DFT results

CaCl2 in P42/mnm / GLLB-SC / hole effective mass (harmonic mean over directions) 2.466 mₑ
orthorhombic Al4PAs3 in No. 25 / PBEsol+D3(BJ) (remark: doubtful) / hole effective mass (harmonic mean over directions) 0.269 mₑ
4H-SiC in P63mc, -1.6% biaxial strain in the (11-20) plane / GGA-PBEsol / hole effective mass (harmonic mean over directions) 0.587 mₑ / strain energy 10.01 meV per atom / average in-plane stress (tensile positive) -9.077 GPa [measured: unstrained SiC (4H, P63mc): hole mass 1 m_e (300 K)]
monoclinic Cd2SSe in No. 8, shear strain of +3% between the [100] and [010] directions / GGA-PBE / hole effective mass (harmonic mean over directions) 0.251 mₑ / strain energy 1.108 meV per atom / tangential stress 0.424 GPa
orthorhombic cadmium carbonate in No. 62, constrained to the SrCO3 lattice / GGA-PBEsol (remark: doubtful) / hole effective mass (harmonic mean over directions) 3.471 mₑ
Cd5S3Se2 in R3m, +2% biaxial strain in the (0001) plane / GGA-PBEsol / hole effective mass (harmonic mean over directions) 0.210 mₑ / strain energy 5.494 meV per atom / average in-plane stress (tensile positive) 1.824 GPa
orthorhombic Zr2Mg3O7 in No. 36 / GGA-PBEsol (remark: doubtful) / hole effective mass (harmonic mean over directions) 2.708 mₑ
tetragonal Zn4CdSe5 in No. 119 / GGA-PBEsol / hole effective mass (harmonic mean over directions) 0.204 mₑ
tetragonal SnCdO2 in No. 99 / rVV10 / hole effective mass (harmonic mean over directions) 0.814 mₑ
rock-salt LiBr in Fm-3m, at 1.5 GPa / GGA-PBE (remark: doubtful) / hole effective mass (harmonic mean over directions) 1.035 mₑ
SnC2O6 in C222 / GGA-PBEsol / hole effective mass (harmonic mean over directions) 2.292 mₑ
monoclinic SnSi7C8 in No. 6, shear strain of +3% between the [010] and [100] directions / GGA-PBEsol / hole effective mass (harmonic mean over directions) 0.665 mₑ / strain energy 5.120 meV per atom / tangential stress 4.976 GPa
monoclinic HfGeSi2O8 in No. 12 / GGA-PBEsol / hole effective mass (harmonic mean over directions) 1.461 mₑ / shear modulus (VRH average) 145.3 GPa / Young's modulus E in the Hill approximation 367.4 GPa / VRH Poisson's ratio 0.264 / isotropic aggregate V_P 8.387 km s⁻¹
trigonal GeSiO4 in No. 150 / GGA-PBE (remark: doubtful) / hole effective mass (harmonic mean over directions) 2.164 mₑ
SnF4 in I4/mmm, at 2 GPa / RPBE+D3 (remark: doubtful) / hole effective mass (harmonic mean over directions) 3.091 mₑ
monoclinic AlGa5As6 in No. 8 / GGA-PBE / hole effective mass (harmonic mean over directions) 0.067 mₑ
PbSc2ZrO6 in R32, at 16 GPa / GGA-PBEsol / hole effective mass (harmonic mean over directions) 1.728 mₑ
PbMg3S4 in R3m / GGA-PBEsol (remark: doubtful) / hole effective mass (harmonic mean over directions) 1.979 mₑ
trigonal Al2YInN4 in No. 156 / r²SCAN / hole effective mass (harmonic mean over directions) 0.718 mₑ
monoclinic NbTaY2O8 in No. 5, ε = +1.5% along [001], all other strain components zero / GGA-PBEsol / hole effective mass (harmonic mean over directions) 1.722 mₑ / strain energy 2.637 meV per atom / longitudinal stress in uniaxial tension (+) or compression (−) 4.598 GPa
rhombohedral InGa4P4As in No. 160 / LDA / hole effective mass (harmonic mean over directions) 0.189 mₑ
K2PtCl4 in P4/mmm / r²SCAN+rVV10 (remark: doubtful) / hole effective mass (harmonic mean over directions) 1.843 mₑ
monoclinic MoVTaO8 in No. 8, +1% [001] uniaxial strain / r²SCAN / hole effective mass (harmonic mean over directions) 2.382 mₑ / strain energy 0.482 meV per atom / longitudinal stress in uniaxial tension (+) or compression (−) 1.121 GPa
alpha-cristobalite silica in No. 92, shear strain of +3.38% between the [110] and [001] directions / LDA / hole effective mass (harmonic mean over directions) 1.728 mₑ